Calculated properties

3C-SiC (F4̄3m), Na substitutional on Si, uncharged, 3 unpaired e⁻
functional: r²SCAN
on-site force constant of Na (softest direction): 8.0 eV/Å²
on-site force constant of Na (intermediate direction): 8.0 eV/Å²
on-site force constant of Na (stiffest direction): 8.1 eV/Å²